| Compound | Symmetry | System | Method | Remark | Result |
|---|---|---|---|---|---|
| CsK2BiO4 | I-42m | at 5 GPa | GGA-PBEsol | without LO-TO splitting | highest zone-center phonon 641 cm-1 |
| CaMgTl2Cl6 | R-3 | - | LDA | - | formation energy -1.83 eV/atom |